Calculated properties

r2SCAN gives LiFe3O6 (R3) a largest atomic moment of 3.69 μB, a magnetisation of 0.37 T and a lead of parallel spins over the best other order of -289 meV per magnetic atom. r2SCAN+U predicts that CdCoTc2O6 (R-3) has a largest atomic moment of 2.50 μB, a magnetisation of 0.00 T and a lead of parallel spins over the best other order of -104 meV per magnetic atom.